Computed values

According to r2SCAN + SOC, Li2RhAl [F-43m] (remark: not checked against measurements) has a squared Drude plasma energy of 44.4 eV².